compound	space group	case	theory	result
CrPdS4	P2/m	-	PBEsol+SOC	D(E) averaged from about 0.2 eV below to about 0.2 eV above EF 0.456 states/eV per atom; maximum local spin moment 2.511 μ_B; maximum magnitude of the site-projected orbital moment 0.024 μ_B
CoTaBaO6	P312	-	MACE-MPA-0 (machine-learned potential)	elastic tensor component C44 28.58 GPa; Poisson's ratio νH in the Hill approximation 0.341; polycrystalline longitudinal elastic wave velocity vl 4.674 km/s; polycrystalline transverse sound velocity 2.296 km/s; Debye temperature from elastic constants 312.2 K
alpha-cristobalite SiO2	-	[001]–[110] shear strain: +3%	r²SCAN	harmonic mean of the directional hole effective masses 1.876 m_0; strain energy Es 3.106 meV/atom; stress in shear 2.274 GPa
CdSiBr6	R-3	-	WC	heat of formation -0.85 eV atom⁻¹